Computed values

r²SCAN predicts that a neutral vanadium-on-Hf antisite in HfV2Ga4 (I4/mmm) (28-atom cell) (remark: doubtful) has a density of states within about 0.4 eV of the Fermi level of 0.455 states/eV per atom, a net spin moment of the cell of 1.653 μB and a largest spin moment on one atom of 2.311 μB.
r²SCAN gives a neutral vacant Cl site (3-fold site) in K4W2OCl10 (I4/mmm) (34-atom cell) a density of states within about 0.4 eV of the Fermi level of 0.639 states/eV per atom.
LDA gives a (010)-oriented surface of Ca3Ga4Al2 (C2/m) (6.6 Å film) (remark: doubtful: it includes the strain energy of another functional's geometry) a surface energy of 1.1 J/m².
HSE06 gives MgSc2TaN4 (P2/m) a density of states within about 0.4 eV of the Fermi level of 0.128 states/eV per atom.
r²SCAN gives a Hf atom occupying a Mo lattice site (8-fold site) in V4Mo3Co (P4/mmm) (1 in 12) a density of states within about 0.4 eV of the Fermi level of 0.838 states/eV per atom, a spin polarisation near the Fermi level of 18.94 %, a net spin moment of the cell of 5.118 μB and a largest spin moment on one atom of 1.449 μB.
SCAN predicts that ordered Mg0.5Zn0.5Ga2Se3Te (C2) has a hole mass (harmonic mean over directions) of 0.362 m_e.
OFR2 gives a neutral vacant O site (next to 1 Mn, 1 Sb and 1 Sn) in MnSnSb2O8 (Cmmm) (24-atom cell) (remark: not the ground state) a density of states within about 0.4 eV of the Fermi level of 0.171 states/eV per atom, a spin polarisation near the Fermi level of 55.12 %, a net spin moment of the cell of 9.464 μB and a largest spin moment on one atom of 4.332 μB.
HSE06 gives a Ni atom occupying a Zn lattice site (site 1 of 2) in monoclinic ZnAs2 (1 in 8) (remark: doubtful: it includes the strain energy of another functional's geometry) a substitution energy of 0.7 eV.
LDA predicts that a (010)-oriented surface of CsHgBrI2 (P2_1/m) (16.8 Å film) (remark: doubtful: it includes the strain energy of another functional's geometry) has a surface energy of 0.1 J/m².
PBEsol gives a Rh atom occupying a Zr lattice site in t-ZrO2 (1 in 16) a net spin moment of the cell of 1 μB and a largest spin moment on one atom of 0.561 μB.
rev-vdW-DF2 gives Ti3Br2Cl4 (P1) (remark: doubtful: it relaxed to a cell whose proportions differ from the given one's by over 8%) a hole mass (harmonic mean over directions) of 1.065 m_e and an energy of mixing from TiCl2 and TiBr2 in the R3m structure of 4.639 meV/atom.
r²SCAN predicts that an Al atom occupying a Zn lattice site (next to 3 In and 6 La) in LaZnIn (P31m) (1 in 9) has a density of states within about 0.4 eV of the Fermi level of 0.622 states/eV per atom.